- Cr2MnZnF8 (C2/m), (100) surface, 3.4 Å film: r2SCAN+rVV10 (remark: not the ground state) net moment 0.9 μB per atom
- orthorhombic MnPt4Co3Ni (Imm2): r²SCAN net moment 1.3 μB per atom
- rhombohedral PtNi2Cu3 (R-3m): r2SCAN+rVV10 net moment 0.2 μB per atom
- triclinic RuCo3Ni2Cu2 (P-1): vdW-DF2 net moment 0.7 μB per atom
- tetragonal PdNi4 (I4/m): GGA-PBEsol net moment 0.6 μB per atom
- Ru3Co2Ni2 (Cm): HISS net moment 1.5 μB per atom
- Fe2Co5Si (Pbam), (100) surface, 4.8 Å film: r²SCAN net moment 1.8 μB per atom
- tetragonal MoSn2O6 (001) (P42/mnm), film thickness 9.7 Å: r²SCAN net moment 0.0 μB per atom
- Fe3Pt2, (001)-oriented film, thickness ≈ 9 Å, indexed as {100} in the underlying cubic cell, Ru substituted for the outermost Fe: GGA-PBEsol net moment 0.7 μB per atom
- monoclinic Cs4IrO4 (010) (C2/m), film thickness 13.3 Å: r²SCAN net moment 0.3 μB per atom
- monoclinic Co4PtNi8 (100) (C2/m), film thickness 7.8 Å: r²SCAN net moment 1.1 μB per atom
- rhombohedral NpRh3 (R-3m): r²SCAN net moment 0.5 μB per atom
- tetragonal RhCo (110) (P4mm), film thickness 7.4 Å: BEEF-vdW net moment 1.2 μB per atom
- tetragonal Ir4Co (I4/m): HSE net moment 0.5 μB per atom
- tetragonal VNbO4 (I41/a): PBEsol+U net moment 0.3 μB per atom
- tetragonal CeRh2Ge2 (100) (I4/mmm), film thickness 8.2 Å: HSE net moment 0.2 μB per atom
- orthorhombic iron monoboride (FeB) (Pnma), (001) facet, film thickness 7.9 Å: GGA-PBEsol net moment 0.8 μB per atom
- tetragonal NiAsO4 (100) (I41md), film thickness 9.3 Å: r2SCAN+rVV10 net moment 0.2 μB per atom
- monoclinic RhCo4Pt3 (010) (C2/m), film thickness 6.6 Å: r²SCAN net moment 1.3 μB per atom
- ScCoPdAl (F-43m), (110) surface, 8.7 Å film: r²SCAN net moment 0.2 μB per atom
- Co3TlInO8 (Cm): r2SCAN+rVV10 net moment 0.1 μB per atom
- orthorhombic Fe4PtNi (Pmmm): GGA-PBEsol (remark: doubtful) net moment 1.9 μB per atom
- CoPt3, (111) film, about 11 Å thick, with Ti for the outermost Co: PBEsol+SOC net moment 0.4 μB per atom
- Mn3CuO4 (Fmmm): HSE net moment 1.2 μB per atom